When NbRhCu4 (F-43m, no. 216) is calculated with MACE-MPA-0 (machine-learned potential), the energy of formation is -0.10 eV per atom.
When NaLaHfO4 (P4/nmm, no. 129) (on the lattice of NaLaTiO4) is calculated with DFT-r2SCAN (remark: without LO-TO splitting), the top optical phonon is 884 cm⁻¹.
We ran PET-OMat-S (machine-learned potential) on AgZr6Al (P4/mmm) and found that its bulk modulus is 90 GPa.
We ran rev-vdW-DF2 on ordered Ge0.5Si0.5C (P-6m2, no. 187) (at 3 GPa) and found that its volume is 13.8 Å³ per atom.